Task: estimate the PBEsol+SOC result for neutral interstitial O in CdFe$_2$O$_4$ (No. 141) (28-atom cell).
Answer: total magnetization of the cell 0.096 Bohr magnetons, highest spin magnetic moment among all atomic sites 3.753 Bohr magnetons and largest single-atom μ$_{orb}$ (magnitude) 0.035 Bohr magnetons

Q: What does DFT-r2SCAN give for Co$_2$NiAl$_5$ (No. 107)?
A: The mean density of states in a window of roughly ±0.2 eV centred on E$_F$ is 0.518 states/eV per atom.

Task: estimate the PET-MAD-S 1.6 (machine-learned potential) result for substitutional Sn on the In site in CuIn (No. 194) (1 in 12).
Answer: substitution energy E$_{sub}$ 0.23 eV

Task: estimate the r²SCANh result for MgCu2P2O8 (P1) (remark: doubtful).
Answer: calculated maximum gap around the Fermi energy 2.732 eV